{"formula": "monoclinic tungsten vanadium selenide WV3Se8", "sg": "Cm, no. 8", "case": "sheet, 2 layers thick", "xc": "r2SCAN+D3(BJ)", "remark": "doubtful", "near-E_F spin polarization [%]": -13.67}
{"formula": "hexagonal MnAu3 intermetallic", "sg": "P6_3/mmc, no. 194", "case": "(0001) surface plane, film thickness 11.7 Å", "xc": "LDA (VWN)", "remark": "not the ground state; doubtful", "near-E_F spin polarization [%]": -41.98}
{"formula": "tetragonal calcium zirconium iron silicide CaZrFe4Si4", "sg": "P4/mmm, no. 123", "case": "Zn atom occupying a Si lattice site (5-fold site), substituted fraction x = 1/16", "xc": "DFT-PBEsol", "remark": "doubtful: the run may have ended in a false, metastable or unconverged electronic or spin state", "near-E_F spin polarization [%]": -31.94, "total magnetic moment per cell [μ_B]": 10.68, "maximum atom-resolved spin moment [μ_B]": 1.430}
{"formula": "ScV2B6", "sg": "P6/mmm", "case": "Mn substituting for V, 1 in 12", "xc": "r2SCAN+rVV10", "remark": "doubtful", "near-E_F spin polarization [%]": 2.73, "total magnetic moment per cell [μ_B]": 4.611, "maximum atom-resolved spin moment [μ_B]": 3.244}
{"formula": "Fe5Al4Si", "sg": "P4/mmm", "case": "(110) surface, 4.0 Å film", "xc": "vdW-DF2", "near-E_F spin polarization [%]": -54.34, "maximum atom-resolved spin moment [μ_B]": 1.843}
{"formula": "orthorhombic Ca5Ir3S4O8", "sg": "Amm2, no. 38", "xc": "DFT-r2SCAN", "near-E_F spin polarization [%]": -14.01}
{"formula": "trigonal francium ruthenium fluoride Fr2RuF6", "sg": "P-3m1, no. 164", "xc": "r2SCAN+rVV10", "near-E_F spin polarization [%]": -100, "maximum atom-resolved spin moment [μ_B]": 1.327}
{"formula": "MgCe2Cu2", "sg": "P4/mbm", "case": "Ca substituting for Mg, 1 in 6", "xc": "DFT-PBEsol", "near-E_F spin polarization [%]": 12.98, "maximum atom-resolved spin moment [μ_B]": 0.149}
{"formula": "rhombohedral Co3Cu4 intermetallic", "sg": "R3m, no. 160", "case": "(11-20) surface plane, film thickness 3.7 Å", "xc": "DFT-r2SCAN", "remark": "doubtful", "near-E_F spin polarization [%]": -47.12}
{"formula": "tetragonal Sc4AgCu intermetallic", "sg": "P4/mmm, no. 123", "case": "Cd atom occupying a Cu lattice site, substituted fraction x = 1/4", "xc": "DFT-r2SCAN", "near-E_F spin polarization [%]": 18.55, "maximum atom-resolved spin moment [μ_B]": 0.606}
{"formula": "hexagonal CoCu2 intermetallic", "sg": "P-6m2, no. 187", "case": "(11-20) surface plane, film thickness 4.9 Å", "xc": "DFT-PBEsol", "remark": "doubtful", "near-E_F spin polarization [%]": -56.71}
{"formula": "TbB6", "sg": "Pm-3m", "case": "La substituting for Tb, 1 in 4", "xc": "DFT-PBEsol", "near-E_F spin polarization [%]": -85.71, "total magnetic moment per cell [μ_B]": 16.65, "maximum atom-resolved spin moment [μ_B]": 5.627}
{"formula": "trigonal U2PN2", "sg": "P-3m1, no. 164", "case": "As atom occupying a P lattice site, substituted fraction x = 1/6", "xc": "DFT-HSE06", "near-E_F spin polarization [%]": 89.29, "total magnetic moment per cell [μ_B]": 18, "maximum atom-resolved spin moment [μ_B]": 1.208}
{"formula": "monoclinic Hf6Fe5Ni intermetallic", "sg": "C2/m, no. 12", "case": "Co atom occupying a Fe lattice site (site 2 of 3), substituted fraction x = 1/10", "xc": "r2SCAN+rVV10", "near-E_F spin polarization [%]": 16.78, "maximum atom-resolved spin moment [μ_B]": 1.254}
{"formula": "hexagonal tantalum iron germanide TaFeGe", "sg": "P-62m, no. 189", "case": "Al atom occupying a Ge lattice site (next to 6 Fe and 3 Ta), 11.1% Al substitution", "xc": "DFT-r2SCAN", "near-E_F spin polarization [%]": -2.17, "maximum atom-resolved spin moment [μ_B]": 1.791}
{"formula": "rhombohedral barium iron ruthenium oxide Ba3FeRuO8", "sg": "R3m, no. 160", "xc": "DFT-PBEsol", "near-E_F spin polarization [%]": 19.79, "maximum atom-resolved spin moment [μ_B]": 2.511}
{"formula": "trigonal lithium manganese copper oxide Li14MnCuO9", "sg": "P3, no. 143", "case": "neutral missing Li atom (site 4 of 6), supercell of 25 atoms", "xc": "DFT-PBEsol", "remark": "doubtful", "near-E_F spin polarization [%]": 33.14, "total magnetic moment per cell [μ_B]": 3.023}
{"formula": "rhombohedral bismuth nickel fluoride BiNiF6", "sg": "R-3, no. 148", "case": "Cd atom occupying a Ni lattice site, substituted fraction x = 1/4", "xc": "r2SCAN+rVV10", "remark": "doubtful", "near-E_F spin polarization [%]": 16.62}
{"formula": "tetragonal potassium titanium iron oxide K2TiFeO6", "sg": "P4mm, no. 99", "case": "Nb atom occupying a Ti lattice site, substituted fraction x = 1/4", "xc": "DFT-HSE06", "remark": "doubtful", "near-E_F spin polarization [%]": 45.53}
{"formula": "tetragonal Mn4FeNi5 intermetallic", "sg": "P4/mmm, no. 123", "case": "(101) surface plane, film thickness 10.7 Å", "xc": "DFT-PBEsol", "remark": "doubtful", "near-E_F spin polarization [%]": -34.71}
{"formula": "cobalt aluminum silicide Co2AlSi", "case": "(110) film, roughly 8 angstroms thick, using the ordered phase's crystallographic axes, outermost aluminum atoms replaced by indium", "xc": "GAM", "remark": "doubtful", "near-E_F spin polarization [%]": -30.86}
{"formula": "cubic NbCo2 intermetallic", "sg": "Fd-3m, no. 227", "case": "Ru atom occupying a Nb lattice site, substituted fraction x = 1/8", "xc": "DFT-r2SCAN", "near-E_F spin polarization [%]": -14.04, "maximum atom-resolved spin moment [μ_B]": 1.834}
{"formula": "tetragonal Sc5Co4Sn intermetallic", "sg": "P4/mmm, no. 123", "xc": "N12", "remark": "doubtful", "near-E_F spin polarization [%]": 5.48, "maximum atom-resolved spin moment [μ_B]": 0.284}
{"formula": "cubic nickel aluminum oxide NiAl2O4", "sg": "Fd-3m, no. 227", "case": "Co atom occupying a Ni lattice site, 25% Co substitution", "xc": "DFT-r2SCAN", "near-E_F spin polarization [%]": -100, "total magnetic moment per cell [μ_B]": 9, "maximum atom-resolved spin moment [μ_B]": 2.543}